Ba3Ga2Al3 (P63/mmc) by rev-vdW-DF2 → density of states within about 0.4 eV of the Fermi level 0.468 states/eV per atom
A15 Mo₃Sn, Ge_Mo, substitution level 1/24 by HSE → density of states within about 0.4 eV of the Fermi level 0.462 states/eV per atom